First-principles data

Calculations on Ru_Ti in rutile (titanium dioxide) (charge 0, spin 1, about D2h symmetry, nucleus: Ru with 6 O at 1.94 to 2.00 Å, part of the defect and with the most spin) with HSE06 (remark: transition-metal guests' couplings missed their lab check; the orbital term is left out, and may be large) yield a ¹⁰¹Ru Fermi-contact hyperfine parameter of 76.8 MHz and a dipolar hyperfine coupling T of ruthenium-101 (A∥ = a_iso + 2T) of -18.3 MHz. With PBEsol on HSE06 geometries, we obtain for Ru_Zr in monoclinic zirconia (space group P2₁/c, no. 14) (charge 0, spin 1, about C1 symmetry, nucleus: Ru with 6 O at 1.89 to 2.17 Å, part of the defect and with the most spin) (remark: transition-metal guests' couplings missed their lab check; the orbital term is left out, and may be large) a ¹⁰¹Ru Fermi-contact hyperfine parameter of 46.1 MHz and a dipolar hyperfine coupling T of ruthenium-101 (A∥ = a_iso + 2T) of -18.4 MHz.